Computed values

Calculations on Cd3ZnS2Se2 [Cm, #8] with HSE03 yield a calculated electronic band gap of 1.75 eV.
Calculations on BaPbZr2O6 [Pmm2] with HSE06@PBE yield a calculated electronic band gap of 4.85 eV.
Calculations on HgIn [R-3m] (-0.75% biaxial strain in the (0001) plane) with PBE+D4 yield a calculated electronic band gap of 0.00 eV. Measurements on unstrained HgIn (R-3m) find a band gap of 0 eV (a metal, no gap).
Calculations on InGaAlP3 [P3m1, #156] with HSE06@PBE yield a calculated electronic band gap of 1.92 eV.